Task: estimate the HSE06 ΔSCF on r2SCAN+rVV10 geometries result for a C atom (bonded to H, O and C) of intact adsorbed benzaldehyde on hydroxylated monoclinic HfO2(-111) surface (2.3 terminal OH/nm², 2.3 bridging OH/nm²) (θ = 0.76 nm⁻²) (remark: its lab check passed, but had no case like this; less sure, as electrons probably drifted into a level that the hole pulls down).
Answer: C 1s core-electron binding energy (CEBE) from the adsorbate-free substrate's vacuum level on a scale anchored to one measured line 293.39 eV

Task: estimate the HSE06 ΔSCF on r2SCAN+rVV10 geometries result for a C atom (in C4H12NSi; bonded to 2 H, N and C; one of 2 alike) of reacted SiH2(NEt2)2 (split into C4H12NSi (on O) and C4H10N (on Si)) on dried a-SiO2 with strained, exposed Si atoms and 1.4 free OH groups per nm² (θ = 0.69 nm⁻²) (remark: its lab check passed, but had no case like this; one small patch, and a learned potential made the glass; the surface is metastable, as it has a lower form; other products may be lower).
Answer: C 1s core-electron binding energy (CEBE) from the adsorbate-free substrate's vacuum level on a scale anchored to one measured line 291.43 eV

Task: estimate the r2SCAN ΔSCF on r2SCAN+rVV10 geometries result for a C atom (in C12H13Ru; bonded to 2 H and 2 C; one of 2 alike) of reacted (benzene)(1,3-cyclohexadiene)ruthenium (split into C12H13Ru (on Ru) and H (on Ru)) on pristine ruthenium (0001) substrate (θ = 0.99 nm⁻²) (remark: its lab check passed, but had no case like this; other products may be lower; the hole is probably overscreened in this small cell; a charge-transfer final state, so the main line may lie higher).
Answer: C 1s core-level binding energy relative to EF (calibrated against one experimental peak) 285.01 eV

Q: What does r2SCAN ΔSCF on r2SCAN+rVV10 geometries give for a C atom (in C12H27HfO3; bonded to O and 3 C; one of 3 alike) of the adsorbed product of the step O-H* + Hf(OtBu)4 → O-Hf(OtBu)3* + tBuOH on hydroxylated α-Al2O3 (0001) facet with bridge-bonded OH at a surface concentration of 15.3/nm² (θ = 0.73 nm⁻²) (remark: its lab check passed, but had no case like this; the product may have lower forms)?
A: The C 1s core-electron binding energy (CEBE) from the adsorbate-free substrate's vacuum level on a scale anchored to one measured line is 290.51 eV.

Task: estimate the r2SCAN ΔSCF on r2SCAN+rVV10 geometries result for a C atom (in C2H5; bonded to 2 H and C, and to O of the surface) of reacted AlEt3 (split into C4H10Al (on Ir and O) and C2H5 (on O)) on (2×2)-O_fcc/Ir(111) at θ_O = 0.25 (θ = 0.98 nm⁻²) (remark: its lab check passed, but had no case like this; other products may be lower).
Answer: C 1s core-level binding energy relative to EF (calibrated against one experimental peak) 285.84 eV

Q: What does RPBE ΔSCF on r2SCAN+rVV10 geometries give for a C atom (bonded to O and Mo, and to 3 Mo of the surface; C-O 1.36 Å, C-Mo 2.51 Å, C-surface Mo 2.02 to 2.28 Å; one of 2 alike) of intact adsorbed Mo(CO)6 on pristine molybdenum (110) substrate (θ = 0.89 nm⁻²) (remark: its lab check passed, but had no case like this; partly dissociated, with a bond stretched by over 18%)?
A: The C 1s core-level binding energy relative to EF (calibrated against one experimental peak) is 284.31 eV.

Q: What does HSE06 ΔSCF on r2SCAN+rVV10 geometries give for a C atom (in C10H10Ni; bonded to H, 2 C and Ni; one of 8 alike) of reacted NiCp2 (inserted into a surface Si-Si bond) on H/Si(100)-(2×1) (1 ML, one H per dimer atom) (θ = 0.85 nm⁻²) (remark: its lab check passed, but had no case like this; other products may be lower)?
A: The C 1s core-electron binding energy (CEBE) from the adsorbate-free substrate's vacuum level on a scale anchored to one measured line is 289.28 eV.